With DD-PBE0 on HSE06 geometries, we obtain for a S–Zr defect pair (SO–ZrHf) in monoclinic HfO$_{2}$ (charge -1, spin 1/2, on the O site with 3 Hf at a mean 2.08 Å, about C1 symmetry, nucleus: S with 3 Hf at 2.37 to 3.06 Å, 1 Zr at 2.40 Å and 2 O at 2.68 to 2.70 Å, part of the defect, 2.4 Å from the atom with the most spin) a quadrupole coupling eQVzz/h of ³³S of -7.52 MHz and a net spin on the atom (in its Voronoi cell) of 0.020 electrons.